Simulation summary

In experiments on SiO2 (P3221), the density is 2.65 g/cm³ (α-quartz (low quartz)) and a = 4.913, c = 5.404 Å (quartz (low, below 573 C)). We ran GGA-PBEsol on alpha-quartz SiO2 and found that its theoretical density is 2.588 g/cc, its average nearest-neighbor distance ⟨dNN⟩ is 1.630 Å, its lattice constant a is 4.950 Å, its unit-cell parameter c is 5.451 Å and its shortest Si nearest-neighbor distance is 1.630 Å.
When AgSbSSe in R3m is calculated with r²SCAN, the theoretical density is 5.049 g/cc, the average nearest-neighbor distance ⟨dNN⟩ is 2.565 Å, the lattice constant a is 4.697 Å, the unit-cell parameter c is 17.59 Å and the average distance from the Sb site to its 4 nearest neighbors is 2.655 Å.
We ran GGA-PBE on intermetallic Fe2Co2Pt3 in I4mm and found that its theoretical density is 14.46 g/cc, its average nearest-neighbor distance ⟨dNN⟩ is 2.567 Å, its lattice constant a is 2.733 Å, its unit-cell parameter c is 25.04 Å and its average distance from the Pt site to its 12 nearest neighbors is 2.736 Å.
We ran GGA-PBE on GeSi4 in Imma and found that its theoretical density is 2.925 g/cc, its average nearest-neighbor distance ⟨dNN⟩ is 2.381 Å, its lattice constant a is 3.903 Å, its unit-cell edge length b is 3.904 Å, its unit-cell parameter c is 27.57 Å and its average distance from the Ge site to its 4 nearest neighbors is 2.412 Å.
We ran GGA-PBEsol on the yttrium lutetium oxide YLuO3 in P6_3/mmc and found that its theoretical density is 7.170 g/cc, its average nearest-neighbor distance ⟨dNN⟩ is 2.173 Å, its lattice constant a is 3.637 Å, its unit-cell parameter c is 12.61 Å and its average distance from the Lu site to its 5 nearest neighbors is 2.130 Å.
When Y2CoAg in P4/mmm is calculated with GGA-PBEsol, the theoretical density is 7.019 g/cc, the average nearest-neighbor distance ⟨dNN⟩ is 2.928 Å, the lattice constant a is 3.344 Å, the unit-cell parameter c is 7.291 Å and the average distance from the Y site to its 13 nearest neighbors is 3.118 Å.
We ran GGA-PBEsol on Cd2CrGe2 in Imm2 and found that its theoretical density is 6.805 g/cc, its average nearest-neighbor distance ⟨dNN⟩ is 2.609 Å, its lattice constant a is 4.601 Å, its unit-cell edge length b is 5.952 Å, its unit-cell parameter c is 7.522 Å and its average distance from the Cd site to its 8 nearest neighbors is 2.836 Å.
When intermetallic In5AlBi6 in P-4m2 is calculated with GGA-PBEsol, the theoretical density is 8.944 g/cc, the average nearest-neighbor distance ⟨dNN⟩ is 3.084 Å, the lattice constant a is 4.871 Å, the unit-cell parameter c is 14.52 Å and the average distance from the Al site to its 4 nearest neighbors is 3.034 Å.